First-principles data

Ta6NiRh5 (space group No. 71) was studied in DFT-r2SCAN, where its Ta 5d projected DOS at the Fermi level (states/eV per Ta atom) equals 0.89, its Ni 3d projected DOS at the Fermi level (states/eV per Ni atom) equals 0.39 and its Rh 4d projected DOS at the Fermi level (states/eV per Rh atom) equals 0.37.